Simulation summary

ZnCd2Ga2GeO8 [Cm]
functional: PBE
electron band mass: 0.15 m_e

Te11Se (001) surface [C2], 11.8 Å thick
functional: PBEsol
nearest-neighbor distance averaged over all atoms: 2.940 Å
film thickness measured between the outermost atomic centers: 9.343 Å
shortest interatomic distance: 2.855 Å